Simulation summary

formula & functional & remark & activation energy relative to the separately adsorbed reactants [eV] \\
\hline
conversion of surface-bound cyclo[CCCH(O)CHCH] to cyclo[CCCCH(O)CH] by O adatoms, with OH* as co-product, on Ru(10$\bar{1}$5) & RPBE//rev-vdW-DF2 & - & 1.70 \\
reaction CH$_3$C(O)CHC(CH$_2$)O* + O* → CH$_2$C(O)CHC(CH$_2$)O* + OH* on the Mo(111) surface & optB88-vdW//rev-vdW-DF2 & the same calculation in rev-vdW-DF2 missed its lab check & 0.74 \\